Calculated properties

r2SCAN+rVV10 run on otherwise Cl-covered Si(001)-2×1, reaction F* + H* → HF(g) (recombinative desorption) at the two atoms of one dimer (Si-F and Si-H), 2.36 nm² cell (remark: this method missed its lab check on barriers; the saddle may be that of another motion) finished: E_a = 2.85 eV, activation barrier for the reverse reaction, starting from the adsorbed products = 0.15 eV, largest energy rise from any state to any later state along the reaction coordinate, including product desorption = 3.24 eV
r2SCAN+rVV10 run on bare TiN(111), ending in Ti, etch step O3(g) → 3 O (each on 3 Ti) (O3 breaking its O-O bond), 0.93 nm² cell (remark: not checked against measurements; no saddle was found; r2SCAN+rVV10's magnetism here may be an artefact) finished: forward activation energy, relative to the initial state (IS) = 0.00 eV
RPBE//r2SCAN+rVV10 run on hydroxylated monoclinic HfO2(-111) with 2.3 terminal and 2.3 bridging OH/nm², reaction O-H* + Mn(iPr-amd)2 → O-Mn(iPr-amd)* + HiPr-amd (first ligand exchange; iPr-amd = N,N'-diisopropylacetamidinato), periodic surface cell, 1.31 nm² (remark: r2SCAN+rVV10 missed its lab check on barriers; a barrierless path may exist; crowded by its periodic images) finished: forward reaction barrier from the adsorbed state = -0.08 eV, transition state energy with respect to the isolated reactants = 1.61 eV, E_a,rev (from adsorbed products) = 0.22 eV
HSE06-D3(BJ)//r2SCAN+rVV10 run on bare β-Ga2O3(010) slab, etch step *OH + *OH → *O + H2O(g) (H2O forming from OH and a neighbouring OH; once the site has reacted with 2 HF), supercell cross-section 1.37 nm² (remark: not checked against measurements; a higher saddle may lie on the way; the initial surface may have a lower form; the saddle covers only a later part of the step; the surface is metastable, as it has a lower form) finished: reaction barrier = 1.81 eV
HSE06-D3(BJ)//r2SCAN+rVV10 with a ωB97M-V cluster correction run on α-cristobalite SiO2(101) with 4.9 Si-CH3 per nm², etch step (*O)3Si(CH3) + HF(g) + H2O(g) → (*O)2SiF(CH3) + *OH + H2O(g) (HF breaking the Si-O back bond, with H2O as the proton's relay), 1.63 nm² cell (remark: r2SCAN+rVV10 missed its lab check on barriers) finished: ΔE‡ relative to the adsorbed reactants = 1.32 eV, barrier height relative to the separated reactants = 0.50 eV, E_a,rev (from an intermediate) = 0.19 eV
RPBE//r2SCAN+rVV10 run on H-terminated diamond(110), reaction H(g) + H* → H2(g) (abstraction by a radical) at a surface C atom, periodic surface cell, 1.07 nm² (remark: r2SCAN+rVV10 missed its lab check on barriers) finished: forward reaction barrier from the adsorbed state = -0.01 eV, transition state energy with respect to the isolated reactants = 0.07 eV, E_a,rev (from adsorbed products) = 0.62 eV, overall barrier height, largest energy difference between any state and a later, higher one, counting desorption = 0.08 eV
RPBE//r2SCAN+rVV10 run on (100)-oriented β-ZrF4 surface, ligand transfer F* + Ga(CH3)3 → CH3* + GaF(CH3)2, which hands CH3 to a top Zr atom (originally bonded to 6 F), 1.54 nm^2 surface supercell (remark: r2SCAN+rVV10 missed its lab check on barriers; a higher saddle may lie on the way; a lower path may exist) finished: intrinsic barrier from the adsorbed state = 0.14 eV, TS energy relative to separated reactants = 0.53 eV, reverse activation barrier relative to the adsorbed products = 0.10 eV
r2SCAN+rVV10 run on Ge(100)-2×1 with the dangling bond of every dimer atom saturated by one H, etch step (*Ge)2(*GeH)GeH + N2O(g) → (*Ge)2GeH-O-*GeH + N2(g) (N2O inserting O into the Ge-Ge dimer bond), supercell cross-section 1.28 nm² (remark: this method missed its lab check on barriers; a lower path may exist) finished: ΔE‡ relative to the adsorbed reactants = 1.63 eV, barrier height relative to the separated reactants = 1.48 eV, E_a,rev (from adsorbed products) = 4.45 eV, overall activation barrier including desorption (largest uphill energy difference from any state to a later one) = 1.63 eV